Computed values

According to rev-vdW-DF2//r²SCAN+rVV10, the reaction Mg* + 2 Cl* + Hdmae(g) → Mg vacancy + MgCl(dmae)(g) + HCl(g) (dmae = 2-dimethylaminoethoxide) at a top Mg atom (originally bonded to 5 Cl) on MgCl₂ (10-14) (1.56 nm² supercell) (remark: r2SCAN+rVV10 missed its lab check on which materials etch) has an energy of the overall reaction per atom removed of 3.05 eV.
According to HSE06 ΔSCF on r²SCAN+rVV10 geometries, a C atom (in C11H24N3Zr; bonded to H, 2 C and Zr; one of 5 alike) of reacted ZrCp(NMe2)3 (turned into C11H24N3Zr (with H from the slab, on O)) on amorphous SiO2 with 4.1 OH per nm² (coverage 0.69 per nm²) (remark: not checked against measurements; one small patch, and a learned potential made the glass; the surface is metastable, as it has a lower form; other products may be lower) has a core-level C 1s binding-energy shift relative to C bonded to H, 2 C and Zr in gaseous ZrCp(NMe2)3 of -0.11 eV.
At the DD-PBE0 on HSE06 geometries level, Cl on O's site next to La on Zr's site in monoclinic ZrO2 in P21/c (charge +1, spin 1/2, on the O site with 3 Zr at a mean 2.09 Å, about C1 symmetry, nucleus: Zr with 7 O at 2.06 to 2.26 Å, 2.26 Å from the atom with the most spin) (remark: this charge is never the stable one; the isotropic part is numerically unsure by about 3 MHz; the isotropic part lacks core polarization) shows an a_iso(⁹¹Zr) of 6.53 MHz.
According to DFT-r2SCAN, Au on N's site in Nb2N in P-31m (the lowest of the inequivalent sites, rich limits set by the pure elements or spontaneous vacancies, ignoring other compounds) (remark: not checked against measurements) has a defect formation energy of dissolved Au, Nb-rich chemical potentials, bulk Au reference of 4.92 eV and a defect formation energy of dissolved Au, N-rich chemical potentials, bulk Au reference of 8.07 eV.
At the DFT-r2SCAN level, an In atom (bonded to 6 O; 2.91 Å from the defect) at interstitial H (charge -1; as H on metal; nearest metals Ga at 1.5 Å, Ga at 2.6 Å, Ga at 2.6 Å, In at 2.9 Å and Zn at 3.2 Å) in a-In–Ga–Zn–O with cation ratio In:Ga:Zn = 1:4:1 (remark: not checked against measurements; a learned potential made the glass; usually not the lowest form at this charge; includes a lasting rearrangement of the glass; without the cell's charged background, about 0.2 eV higher per unit of positive charge; with the core hole its sign may differ) shows an In 1s binding energy shift in the initial-state approximation, relative to the In mean in the pristine film of -0.11 eV and an initial-state contribution to the In 1s binding energy shift, referenced to the same atom with no defect present of -0.01 eV.
At the DFT-r2SCAN level, O on P's site next to Si on In's site in zinc-blende InP in F-43m (charge 0, Cs symmetry, local vibrational mode: the highest of 8, mainly a stretch of Si-O) shows a harmonic vibrational wavenumber of 882 cm^-1, a harmonic frequency calculated in the 64-atom host supercell with one k-point of 878 cm^-1, a ¹⁸O-labelled mode wavenumber in the harmonic approximation (label replacing the ¹⁶O of the defect) of 851 cm^-1 and a harmonic LVM frequency ω with ³⁰Si instead of ²⁸Si as the defect Si atom of 871 cm^-1.
According to rev-vdW-DF2, an adlayer of iPr-amd on Al/Cu-terminated θ-CuAl2(101) (1.88 nm² cell, iPr-amd: N,N'-diisopropylacetamidinate) (remark: not checked against measurements) has an adsorbate formation energy, averaged over all adsorbates at 0.5/nm², with respect to CH₄(g), NH₃(g) and H₂(g) of 5.11 eV, an adsorbate formation energy, averaged over all adsorbates at 1.1/nm², with respect to CH₄(g), NH₃(g) and H₂(g) of 5.15 eV and an adsorbate formation energy, averaged over all adsorbates at 1.6/nm², with respect to CH₄(g), NH₃(g) and H₂(g) of 5.29 eV.
At the level of a mean-field microkinetic model on rev-vdW-DF2 (worse than guessing on published processes), thermal ALD of Pt on Pt(111) using Pt(CH₃)₂(COD) followed by N₂H₄ (doses: 10 Pa for 2 s then 100 Pa for 10 s, with 5 s purges, cod: 1,5-cyclooctadiene) (remark: this model missed its lab check; the precursor already loosens a ligand as it lands; the model has no sink for the precursor's carbon, so any that stays limits growth; no growth of Pt, with solid C favoured; that may be false, as this functional puts deposition too far uphill) shows a net growth per cycle (GPC) of Pt at 100 °C of 0.00 atoms/nm², a net growth per cycle (GPC) of Pt at 200 °C of 0.00 atoms/nm² and a net growth per cycle (GPC) of Pt at 300 °C of 0.080 atoms/nm².